With DFT (LDA), we obtain for CuO2F6 (P-1) (at 1 GPa) a density of states within about 0.2 eV of the Fermi energy of 0.699 states/eV per atom and a maximum site-projected spin moment of 0.000 μ_B.

With r2SCAN+SOC, we obtain for Sn4PbGeSi2 (Cm) (+3% biaxial strain in the (001) plane) a density of states within about 0.2 eV of the Fermi energy of 0.103 states/eV per atom, a strain energy per atom of 14.61 meV per atom and a mean biaxial stress (tension positive) of 2.492 GPa.

With DFT-PBEsol, we obtain for Mg3SnSe4 (P4/mmm) (on the lattice of Mg3SnS4) a density of states within about 0.2 eV of the Fermi energy of 0.033 states/eV per atom.

With N12, we obtain for InAl3P3Bi (P3m1) a density of states within about 0.2 eV of the Fermi energy of 0.122 states/eV per atom.

With rSCAN, we obtain for TaB (Cmcm) (-0.8% biaxial strain in the (001) plane) a density of states within about 0.2 eV of the Fermi energy of 0.196 states/eV per atom and an avg. Fermi velocity vF of 6.787 10⁵ m/s.

With DFT-PBEsol, we obtain for SrMgZn2Ge2 (P-3m1) a density of states within about 0.2 eV of the Fermi energy of 0.213 states/eV per atom, a VRH shear modulus G of 30.06 GPa, an isotropic Young's modulus in the Voigt–Reuss–Hill (VRH) scheme of 76.46 GPa, a C11 of 126.3 GPa, a C12 of 42.11 GPa and a C13 of 36.70 GPa.

With DFT-HSE06, we obtain for SrMg2InSn (I4mm) a density of states within about 0.2 eV of the Fermi energy of 0.217 states/eV per atom.

Calculations on W2Ru2CN (Imm2) with mBEEF yield a density of states within about 0.2 eV of the Fermi energy of 0.633 states/eV per atom.